DFT results

The etch step (*O)2SiF2 + NF3(g) → (*O)SiF3 + *ONF2 (NF3 breaking the Si-O back bond) on non-crystalline SiO2 bearing 4.1 fluorine atoms per nm² (1.45 nm² slab cell, reaction at the Si with starting bonds of 1.56 and 1.58 Å to F and 1.60 and 1.61 Å to O, of which the 1.61 Å one is cleaved) was studied in HSE06-D3(BJ)//r2SCAN+rVV10 (remark: r2SCAN+rVV10 missed its lab check on barriers; a lower path may exist; its electronic state is in doubt; one patch of a glass that a learned potential made; one site of one small amorphous model; the surface is metastable, as it has a lower form), where its activation energy Ea with respect to the adsorbed reactant state equals 2.56 eV, its E(TS) − E(separated reactants) equals 2.36 eV, its reverse barrier equals 2.56 eV and its effective barrier (largest energy rise from an earlier to a later state along the pathway) equals 2.56 eV.